tetragonal HgCdTe2 (100) [zincblende (110)] with a cubic TiIr3 (110) overlayer
functional: r²SCAN+rVV10
shortest distance across: 2.65 Å
interface dipole: 0.31 eV

P-3m1 Ta2C(0001) on F-43m InSb(111)A
functional: r²SCAN+rVV10
shortest distance across: 2.77 Å
interface dipole: 0.73 eV

cubic FeS2 (100) with a cubic HoTl (100) overlayer
functional: r²SCAN+rVV10
remark: this method failed a lab check: work of separation
work of separation: 3.04 J/m²

cubic ScSb (100)/orthorhombic BaMgF4 (010) interface
functional: r²SCAN+rVV10 with HSE06 band edges
remark: this method failed a lab check: a barrier's change between two metals on one substrate
electron barrier: 2.22 eV
hole barrier: 7.24 eV

Fm-3m VH2(111) on I4122 CdAs2(100)
functional: r²SCAN+rVV10 with HSE06 band edges
remark: this method failed a lab check: a barrier's change between two metals on one substrate
electron barrier: 0.19 eV
hole barrier: 0.71 eV

monolayer BiOBr on 1T-TaS2
functional: r²SCAN+rVV10 with HSE06 band edges
remark: this method failed a lab check: a barrier's change between two contacts, against spectra
hole barrier: 2.722 eV

GaN channel with an a-Sc0.5Zr0.5O1.5N0.17 dielectric
functional: dielectric-dependent PBE0
remark: a learned potential made the glass
calculated insulator gap: 4.807 eV

interfacial Pt_Ni in NiGe(010)/Ge(001), 0.78 x 10^14 cm^-2
functional: r2SCAN meta-GGA
remark: the Fermi level reaches a band edge; an idealized interface; this method failed its lab check
shift of the electron barrier (doped less clean): -0.01 eV

Ir2Si/InAlAs2 (001) contact
functional: r2SCAN meta-GGA
interface energy: 0.82 J/m²

tetragonal YSi2 (103) with a rhombohedral Ti2O3 (01-12) overlayer
functional: r²SCAN+rVV10
work of separation: 1.14 J/m²
shortest distance across: 1.75 Å
contact potential: -1.25 eV

Pmmn RuB2(110) on P-43m Cu3TaSe4(110)
functional: r²SCAN+rVV10 with HSE06 band edges
remark: this method failed a lab check: a barrier's change between two metals on one substrate
electron barrier: 1.04 eV
hole barrier: 1.35 eV

Pb (001) in contact with YVO4 (100) (zircon structure)
functional: r²SCAN+rVV10 with HSE06 band edges
electron barrier: 0.31 eV

Mg substituting for Ge at the interface between GaAs and the Ge(110) substrate, 1.46 x 10^14 cm^-2
functional: HSE06 hybrid DFT
segregation energy (from the interior of Ge): -0.42 eV

I4/mmm ZrH2(101) on I4/mmm Nd2O2Te(101)
functional: r²SCAN+rVV10
shortest distance across: 2.09 Å
interface dipole: 2.06 eV

trigonal Sb2Te (0001) with a tetragonal Ta2Ni (110) overlayer
functional: r²SCAN+rVV10
work of separation: 3.03 J/m²
shortest distance across: 2.71 Å
contact potential: -0.37 eV

R-3m Sr3V2O8(0001) on Pn-3m SiC2N4(111)
functional: r²SCAN+rVV10
shortest distance across: 1.78 Å

In (101) contact to 1L-BiOBr
functional: r²SCAN+rVV10
unrelaxed work of separation: 0.301 J/m²
spacing: 3.403 Å
work function of the contact: 3.937 eV
change of vacuum level on adding the sheet: 0.477 eV

RhIn/AlN (000-1) contact
functional: r2SCAN meta-GGA
interface energy: 2.15 J/m²

O-for-As substitution at the Pt/GaAs interface, Pt(001) on GaAs(001), 1.56 x 10^14 cm^-2
functional: r2SCAN meta-GGA
remark: a lone dopant may differ; an idealized interface; this method failed its lab check on Si and Ge
shift of the electron barrier (doped less clean): -0.22 eV

Mo5Si3/AlN (10-10) contact
functional: r2SCAN meta-GGA
interface energy: 2.88 J/m²

4H-SiC channel with an a-Ta0.7Al0.3O2.2 dielectric
functional: r²SCAN with hybrid band edges
remark: a learned potential made the glass
hole barrier: 2.635 eV

CoGa3/BP (110) contact
functional: r2SCAN meta-GGA
interface energy: 1.58 J/m²

Cu (111) in contact with B2O3 (01−11) (trigonal boria structure)
functional: r²SCAN+rVV10
spacing: 2.36 Å

LaPd3/BAs (001) contact
functional: r²SCAN with HSE06 band edges
remark: this method failed its lab check
electron barrier: 1.46 eV
hole barrier: 0.30 eV

trigonal TiSe2 (0001) with a CsCl-type YbPd (110) overlayer
functional: r²SCAN+rVV10
work of separation: 1.57 J/m²
shortest distance across: 2.72 Å
contact potential: -2.29 eV

GaAs/Si0.03125Ge0.96875 on Ge(110)
functional: HSE06 + SOC
remark: this method failed a lab check: barrier for electrons
electron barrier from the first layer into the second: -0.016 eV

junction between Al0.625In0.375As and Ga0.9375In0.0625As on a (110) In0.5625Ga0.4375P substrate
functional: HSE06 + SOC
electron barrier from the first layer into the second: -0.286 eV
hole barrier from the first layer into the second: -0.183 eV
calculated first layer's gap: 1.611 eV
calculated second layer's gap: 1.142 eV

crystalline ZrAlC2–a-HfSiO4 interface
functional: r²SCAN with HSE06 band edges
remark: a learned potential made the glass; doubtful
hole barrier: 4.823 eV

Pt(111) on SrMoO4(001) (scheelite structure)
functional: r²SCAN+rVV10
spacing: 2.17 Å

NiSi2 (110) contact to 1L-SnO
functional: r²SCAN+rVV10
unrelaxed work of separation: 0.956 J/m²
spacing: 2.494 Å
work function of the contact: 4.750 eV
change of vacuum level on adding the sheet: -1.026 eV

chalcopyrite CuInTe2 (103) with a rhombohedral Y2C (0001) overlayer
functional: r²SCAN+rVV10
shortest distance across: 2.95 Å
interface dipole: -0.64 eV

TiTe/GaN (000-1) contact
functional: r²SCAN with HSE06 band edges
remark: this method failed its lab check
electron barrier: 1.16 eV
hole barrier: 1.99 eV